DFT results

| crystal | symmetry | system | theory | remark | result |
|---|---|---|---|---|---|
| (11-22) BaMnTeO6 surface | P312 | on: cation | r2SCAN | with the H2O split | H2O adsorption energy at a metal or metalloid cation site -1.46 eV; cation-site adsorption energy of CO relative to that of H2O 0.98 eV |
| (0001) ilmenite-type zinc metagermanate surface | - | - | r2SCAN | - | H2O adsorption energy at a metal or metalloid cation site -0.82 eV; NH3 adsorption energy at a metal or metalloid cation site -1.07 eV; cation-site adsorption energy of H2O relative to that of NH3 0.25 eV |
| lakargiite (calcium zirconium trioxide) | - | (001) face | r2SCAN | with the H2O split | H2O adsorption energy at a metal or metalloid cation site -1.75 eV; cation-site adsorption energy of CO relative to that of H2O 1.38 eV |
| CaNiSi2O6 | C2/c | (110) surface | r2SCAN+U | with the H2O split | H2O adsorption energy at a metal or metalloid cation site -2.06 eV |
| (110) Ge2VO6 surface | C2/c | - | r2SCAN+U | - | H2O adsorption energy at a metal or metalloid cation site -0.98 eV; CO adsorption energy at a metal or metalloid cation site -0.30 eV; cation-site adsorption energy of CO relative to that of H2O 0.68 eV |
| (01-12) delafossite copper(I) gallium oxide surface | R-3m | - | r2SCAN | - | H2O adsorption energy at a metal or metalloid cation site -0.69 eV; CO adsorption energy at a metal or metalloid cation site -0.31 eV; cation-site adsorption energy of CO relative to that of H2O 0.37 eV |
| (11-3) Sc7V9O24 surface | P1 | - | r2SCAN+U | with the H2O split | H2O adsorption energy at a metal or metalloid cation site -1.89 eV; cation-site adsorption energy of H2O relative to that of NH3 -0.87 eV |
| Ba5Nb2O9(O2) | C2/c | (001) face | r2SCAN | with the H2O split | H2O adsorption energy at a metal or metalloid cation site -1.18 eV; cation-site adsorption energy of CO relative to that of H2O 0.87 eV |
| (111) Tl2Fe2HfMo6O24 surface | P-1 | - | r2SCAN+U | - | H2O adsorption energy at a metal or metalloid cation site -1.21 eV; CO adsorption energy at a metal or metalloid cation site -0.53 eV; cation-site adsorption energy of CO relative to that of H2O 0.68 eV |
| (010) Sr2CrWO6 surface | C2/m | - | r2SCAN+U | with the H2O split | H2O adsorption energy at a metal or metalloid cation site -2.19 eV; cation-site adsorption energy of CO relative to that of H2O 0.97 eV |
| (111) Ni2Te3O8 surface | C2/c | - | r2SCAN+U | - | H2O adsorption energy at a metal or metalloid cation site -0.93 eV; CO adsorption energy at a metal or metalloid cation site -0.48 eV; cation-site adsorption energy of CO relative to that of H2O 0.45 eV |
| Cu2CdO4 | I41/a | (101) surface, on: cation | r2SCAN | with the H2O split | H2O adsorption energy at a metal or metalloid cation site -1.68 eV; cation-site adsorption energy of H2O relative to that of NH3 -0.33 eV |
| LuCrO3 | Pnma | (121) surface | r2SCAN+U | with the H2O split | H2O adsorption energy at a metal or metalloid cation site -2.32 eV; cation-site adsorption energy of CO relative to that of H2O 1.47 eV |
| (10-11) huntite-type lanthanum ferroborate surface | - | on: cation, u: Fe 0 | r2SCAN+U with 0 eV on Fe | - | H2O adsorption energy at a metal or metalloid cation site -1.17 eV; NH3 adsorption energy at a metal or metalloid cation site -1.43 eV; cation-site adsorption energy of H2O relative to that of NH3 0.26 eV |
| (10-14) calcite-type vanadium(III) borate surface | R-3c | - | r2SCAN+U | - | H2O adsorption energy at a metal or metalloid cation site -1.27 eV; CO adsorption energy at a metal or metalloid cation site -0.78 eV; cation-site adsorption energy of CO relative to that of H2O 0.49 eV |
| (100) Sr3CaO4 surface | Pm-3m | - | r2SCAN | with the H2O split | H2O adsorption energy at a metal or metalloid cation site -1.43 eV |
| (001) CoTe2O5 surface | Pbcn | on: cation | r2SCAN+U | - | H2O adsorption energy at a metal or metalloid cation site -0.76 eV; NH3 adsorption energy at a metal or metalloid cation site -0.75 eV; cation-site adsorption energy of H2O relative to that of NH3 0.00 eV |
| (100) gadolinium orthovanadate surface | I41/amd | - | r2SCAN+U | - | H2O adsorption energy at a metal or metalloid cation site -0.83 eV; CO adsorption energy at a metal or metalloid cation site -0.36 eV; cation-site adsorption energy of CO relative to that of H2O 0.47 eV |
| (0001) Ni5O8 surface | R-3m | on: cation | r2SCAN+U | - | H2O adsorption energy at a metal or metalloid cation site -1.57 eV; NH3 adsorption energy at a metal or metalloid cation site -1.89 eV; cation-site adsorption energy of H2O relative to that of NH3 0.32 eV |
| (001) scheelite strontium tungsten oxide surface | - | - | r2SCAN | - | H2O adsorption energy at a metal or metalloid cation site -0.81 eV; CO adsorption energy at a metal or metalloid cation site -0.29 eV; cation-site adsorption energy of CO relative to that of H2O 0.53 eV |
| Ge2MoO6 | C2/c | (110) surface | r2SCAN+U | - | H2O adsorption energy at a metal or metalloid cation site -0.56 eV; NH3 adsorption energy at a metal or metalloid cation site -0.78 eV; cation-site adsorption energy of H2O relative to that of NH3 0.22 eV |
| SrCa3O4 | C2/m | (31-1) surface | r2SCAN | with the H2O split | H2O adsorption energy at a metal or metalloid cation site -1.28 eV; cation-site adsorption energy of H2O relative to that of NH3 -0.75 eV |
| β-Li3PO4 | Pmn21 | (110) surface | r2SCAN | - | H2O adsorption energy at a metal or metalloid cation site -0.78 eV; NH3 adsorption energy at a metal or metalloid cation site -0.65 eV; cation-site adsorption energy of H2O relative to that of NH3 -0.13 eV |
| (110) CoMnAs2O6 surface | C2/c | - | r2SCAN+U | - | H2O adsorption energy at a metal or metalloid cation site -1.80 eV; CO adsorption energy at a metal or metalloid cation site -0.55 eV; cation-site adsorption energy of CO relative to that of H2O 1.25 eV |
| (01-12) V3MoO6 surface | R3 | - | r2SCAN+U | - | H2O adsorption energy at a metal or metalloid cation site -1.35 eV; NH3 adsorption energy at a metal or metalloid cation site -1.51 eV; cation-site adsorption energy of H2O relative to that of NH3 0.16 eV |
| (010) LiCo2P5O15 surface | Pc | - | r2SCAN+U | - | H2O adsorption energy at a metal or metalloid cation site -1.00 eV; NH3 adsorption energy at a metal or metalloid cation site -1.21 eV; cation-site adsorption energy of H2O relative to that of NH3 0.20 eV |
| zinc chromate(VI) | Cmcm | (112) face | r2SCAN | - | H2O adsorption energy at a metal or metalloid cation site -0.82 eV; CO adsorption energy at a metal or metalloid cation site -0.27 eV; cation-site adsorption energy of CO relative to that of H2O 0.55 eV |
| (13-1) LiAg3Mn2O6 surface | C2/m | on: cation, u: Mn 4 | r2SCAN+U with 4 eV on Mn | with the H2O split | H2O adsorption energy at a metal or metalloid cation site -1.37 eV; cation-site adsorption energy of H2O relative to that of NH3 -0.33 eV |
| Ba2VSi2O8 | P4bm | (100) surface | r2SCAN | - | H2O adsorption energy at a metal or metalloid cation site -1.08 eV; NH3 adsorption energy at a metal or metalloid cation site -0.78 eV; cation-site adsorption energy of H2O relative to that of NH3 -0.29 eV |
| (100) YMoO3 surface | Pnma | on: cation | r2SCAN+U | with the H2O split | H2O adsorption energy at a metal or metalloid cation site -2.59 eV |
| (10-2) calcium pyrotantalate surface | P21/c | - | r2SCAN | - | H2O adsorption energy at a metal or metalloid cation site -1.31 eV; NH3 adsorption energy at a metal or metalloid cation site -1.19 eV; cation-site adsorption energy of H2O relative to that of NH3 -0.12 eV |
| Ba2InTaO6 | Fm-3m | (100) surface | r2SCAN | with the H2O split | H2O adsorption energy at a metal or metalloid cation site -1.46 eV; cation-site adsorption energy of H2O relative to that of NH3 -0.42 eV |